compound & case & functional & remark & result \\
\hline
amorphous Si3N4 with surface densities of 4.3 NH2 and 4.3 NH per nm² & reaction N-H* + AlCl3 → N-AlCl2* + HCl, simulation cell cross-section 1.16 nm² & optB88-vdW//r2SCAN+rVV10 & not checked against measurements; its edge-sharing tetrahedra may be unusually reactive; one patch of a glass that a learned potential made; the adsorbed by-product has given its proton to another atom; the slab has a lower form & reaction energy (from the separated reactants to the adsorbed products) -1.91 eV; desorption energy of the gaseous product 0.94 eV \\
Si28B24N54C8H10 model of amorphous SiBCN with 8 at.% hydrogen & reaction Si-N + H2O → Si-OH + H-N of one molecule with one Si-N bond, at one representative 1.72 Å Si–N bond, attacked Si coordinated by 3 N and 1 C, leaving N by 1 B and 2 Si at 108° and 117° to that bond & PBE0-D3(BJ) on r2SCAN+rVV10 geometries & the same calculation in r2SCAN+rVV10 missed its lab check on reaction energies; the glass is a bond-switching model; other bonds change too; this glass's gap and easiest reactions may be those of defects; the attacked bond doesn't fully break & reaction energy (from the free gas and the empty glass, negative if favourable) 0.45 eV \\
amorphous SiO2 with 4.1 OH/nm² & reaction O-H* + MoCp2H2 → O-MoH(C5H5)2* + H2 (MoCp2H2 = bis(cyclopentadienyl)dihydridomolybdenum) at a full inhibitor layer of (dimethylamino)trimethylsilane (bound by SiMe3(NMe2) + H* → SiC3H9* + C2H7N; 2.8 per nm²), less one molecule per cell,, simulation cell cross-section 1.45 nm² & optB88-vdW//r2SCAN+rVV10 & not checked against measurements; one patch of a glass that a learned potential made; the slab has a lower form & reaction energy (from the separated reactants to the adsorbed products) -0.24 eV; reaction energy (from the separated reactants to the separated products) -0.31 eV \\
clean 2×1 Si(001) with all top-layer sites occupied by germanium & reaction Sb (adatom) + Ge (top layer) → Sb (top layer) + Ge (adatom) (an adatom's exchange into the top layer), periodic surface cell, 2.36 nm² & r2SCAN+rVV10 & not checked against measurements & reaction energy -0.04 eV \\
the reaction cyclo[CH2CH2CH2CH2CH]* → cyclo[CH2CH2CH2CHCH]* + H* on Si-terminated MnP-type RhSi(011) (axes b < a < c) & - & RPBE//rev-vdW-DF2 & not checked against measurements & reaction energy (each species adsorbed separately) 0.54 eV \\
H/Si(001)-(2×1) with one subsurface Ga atom under the active site & reaction H* + H* → H2(g) (recombinative desorption) at neighbouring atoms of two dimers in one row (Si-H and Si-H), periodic surface cell, 2.36 nm² & HSE06-D3(BJ)//r2SCAN+rVV10 & not checked against measurements; its electronic state is in doubt & reaction energy (to the separated products) 1.33 eV; reaction energy (to the adsorbed products, before desorption) 1.25 eV \\
the reaction Ru(CO)4* + O* → Ru(CO)3* + CO2* on Ru(0001) & - & RPBE//rev-vdW-DF2 & this method puts whole depositions too far uphill & reaction energy (each species adsorbed separately) 0.77 eV \\
Y2Si2O7 in the amorphous state & reaction Si-O + H2O → Si-OH + H-O of one molecule with one Si-O bond, one 1.7 Å bond screened for low product energy, nearest neighbours 4 O for the attacked Si and 2 Si plus 1 Y for the leaving O, whose remaining bonds lie 128° and 139° from this one & rev-vdW-DF2 on r2SCAN+rVV10 geometries & the same calculation in r2SCAN+rVV10 missed its lab check on reaction energies; a learned potential made the glass; other bonds change too; the search is unsure in glasses with a metal & reaction energy (from the free gas and the empty glass, negative if favourable) -0.84 eV \\
hydroxylated rutile SnO2(110), with 4.7 terminal OH and 4.7 bridging OH per nm² & reaction O-H* + SiMe3(NMe2) → O-SiMe3* + HNMe2 (SiMe3(NMe2) = (dimethylamino)trimethylsilane), simulation cell cross-section 1.29 nm² & optB88-vdW//r2SCAN+rVV10 & not checked against measurements; sensitive to the slab's thickness & reaction energy (from the separated reactants to the adsorbed products) -0.98 eV; reaction energy (from the separated reactants to the separated products) -0.37 eV; reaction energy (from the separated reactants to the separated products, with the surface annealed) -0.83 eV; desorption energy of the gaseous product 0.62 eV \\
surface decomposition of CH3CH(CH3)O* to CH3CHCH3* + O* on the Si termination of TiSi2(111) in the C54 phase & - & optB88-vdW//rev-vdW-DF2 & not checked against measurements & reaction energy (each species adsorbed separately) -0.68 eV \\
amorphous WO3 with 4.1 OH per nm² (a model of tungsten's native oxide) & reaction [C4H9S]* + MoO2Cl2 → Cl* + [C4H9S]MoO2Cl at a full inhibitor layer of butanethiol (bound by BuSH + OH* → C4H9S* + H2O; 4.1 per nm²), less one molecule per cell,, 1.46 nm² cell & optB88-vdW//r2SCAN+rVV10 & not checked against measurements; one patch of a glass that a learned potential made; other bonds change too; the separated products may be too high & reaction energy (from the separated reactants to the separated products) 0.42 eV \\
the reaction Al(N(CH3)2)(Me-amd)* → Al(N(CH3)2)* + Me-amd* on Al/Rh-terminated RhAl(110) & Me-amd: N,N'-dimethylacetamidinate & optB88-vdW//rev-vdW-DF2 & this method puts whole depositions too far uphill & reaction energy (each species adsorbed separately) 0.68 eV \\